* orthorhombic InGa3N2As2 [Cmm2, orthorhombic], C_N, 1 of 8 replaced: SevenNet-l3i5 (machine-learned potential) substitution energy E_sub 0.92 eV
* monoclinic tin monosulfide (SnS) [P2_1/m, monoclinic], P_S, 1 of 16 replaced: PET-MAD-S 1.6 (machine-learned potential) (remark: doubtful: it includes the strain energy of another functional's geometry) substitution energy E_sub 1.44 eV
* monoclinic Nb2CoSi2 [C2/m, monoclinic], Pt_Co, 1 of 6 replaced: PBEsol substitution energy E_sub 0.20 eV
* orthorhombic SrLaCuTe3 [Cmcm, orthorhombic], Zn_Cu, 1 of 6 replaced: LDA (remark: doubtful: it includes the strain energy of another functional's geometry) substitution energy E_sub 0.26 eV